Computed values

amorphous InGaZnO₄ cooled from the melt at 3 K/ps, Ga atom (bonded to 4 O; 2.66 Å from the defect) at an O vacancy holding two H (charge 0; as two H on metals; the missing O was bonded to 2 In and 1 Zn; nearest metals In at 2.0 Å, In at 2.1 Å, Zn at 2.2 Å, Ga at 2.9 Å and Zn at 3.3 Å) by r2SCAN (remark: such values missed their lab check; a learned potential made the glass) -> quadrupole coupling C_Q of ⁷¹Ga 20.9 MHz, field-gradient asymmetry η 0.14